DFT results

Q: What does hybrid DFT (HSE06) give for HgLiFrS₂ [I-4m2]?
A: The calculated direct band gap is 2.077 eV and the median of the energy distribution of optical transitions is 6.962 eV.

Task: estimate the DFT (LDA) result for C30H18 [C2/c] (at 2 GPa).
Answer: calculated direct band gap 1.091 eV

Q: What does DFT (r2SCAN) give for Ge3SeTe2 [Immm]?
A: The calculated direct band gap is 0.159 eV.

Task: estimate the MGGAC result for Pb2GeCl6 [C2/m] (on the lattice of Pb2GeBr6).
Answer: calculated direct band gap 3.298 eV

Task: estimate the HSE06+D3(BJ) result for C₁₂H₁₄Ru [P2₁2₁2₁].
Answer: calculated direct band gap 4.223 eV

Q: What does rVV10 give for Sn₂MgCl₆ [C2/m]?
A: The calculated direct band gap is 3.236 eV.

Task: estimate the hybrid DFT (HSE06) result for PbMgS₂ [Pmc2₁] (lattice parameters set to MgHgS₂ values).
Answer: calculated direct band gap 1.601 eV

Task: estimate the SCAN0 result for PbBr₄ (lead(IV) bromide) [C2/c] (pressure: 8 GPa).
Answer: calculated direct band gap 2.591 eV

Task: estimate the evGW@r2SCAN result for hexagonal SrNiO3 [P63/mmc] (at 6 GPa).
Answer: calculated direct band gap 4.151 eV and median of the energy distribution of optical transitions 6.489 eV

Task: estimate the DFT (r2SCAN) result for Ga₃In₂As₅ [Imm2] (+1% (001) biaxial strain).
Answer: calculated direct band gap 0.355 eV
When Ga0.6In0.4As (alloy, F-43m) is measured, the band gap is 0.9 eV (polycrystal, direct, n-type, extrapolated to 0 K, optical absorption).

Task: estimate the PBE0 result for MgZn2Cl6 [C2/m] (-1.5% biaxial strain in the (001) plane).
Answer: calculated direct band gap 6.821 eV

Q: What does vdW-DF give for HgPbS₂ [R-3m] (pressure: 1.5 GPa)?
A: The calculated direct band gap is 0.938 eV.

Task: estimate the DFT (LDA) result for C₂H₇N₃O₂ [P-1] (pressure: 3 GPa).
Answer: calculated direct band gap 3.441 eV

Task: estimate the hybrid DFT (HSE06) result for RbLiZnTe2 [I-4m2] (on the lattice of KLiZnTe2).
Answer: calculated direct band gap 2.608 eV and hole effective mass (harmonic mean over directions) 0.717 m_0

Q: What does LAK give for Sr₂TeSeV₄O₁₆ [C2/m] (under uniaxial strain of +1.5% in the [100] direction)?
A: The calculated direct band gap is 1.821 eV.

Q: What does hybrid DFT (HSE06) give for Ga₂CdZn₃N₂O₄ [P1] (under uniaxial strain of -0.75% in the [100] direction)?
A: The calculated direct band gap is 2.209 eV.

Task: estimate the DFT (r2SCAN) result for ZnCdO₂ [P3m1] (+1% strain along the [1-100] axis, no transverse cell relaxation).
Answer: calculated direct band gap 0.264 eV

Task: estimate the HSE06+D3 result for C18H12IN3O3 [P-1].
Answer: calculated direct band gap 3.027 eV

Q: What does hybrid DFT (HSE06) give for CdNaF₃ [Pm-3m]?
A: The calculated direct band gap is 6.471 eV and the median of the energy distribution of optical transitions is 14.17 eV.

Task: estimate the HSE06+D3 result for Te₂Se [R3m] (pressure: 1 GPa).
Answer: calculated direct band gap 0.978 eV

Task: estimate the TASK result for C₆H₁₁NSe₅ [P1] (pressure: 8 GPa).
Answer: calculated direct band gap 1.660 eV

Q: What does GW (G₀W₀@r2SCAN) give for ZnCdMg₂O₄ [P3m1] (+2.4% (0001) biaxial strain)?
A: The calculated direct band gap is 2.341 eV.

Q: What does DFT (r2SCAN) give for Ag₄SiGeS₆ [P1]?
A: The calculated direct band gap is 1.270 eV.

Task: estimate the GW (G₀W₀@PBE) result for Bi₄Sc₂Ba₃ [C2/m] (+0.75% (100) biaxial strain).
Answer: calculated direct band gap 1.129 eV